Simulation summary

## the reaction RuCl2(CO)2* → RuCl2(CO)* + CO* on Ru(0001)
r²SCAN+rVV10//rev-vdW-DF2 results
remark: this method puts whole depositions too far uphill
ΔEr (each adsorbed species calculated separately): 0.33 eV

## pristine Mo(110), reaction MeSH → SMe* + H* (by S-H scission; MeSH = methanethiol), simulation cell cross-section 1.12 nm²
RPBE//r²SCAN+rVV10 results
remark: not checked against measurements
reaction energy from the separated reactants to the adsorbed products: -2.41 eV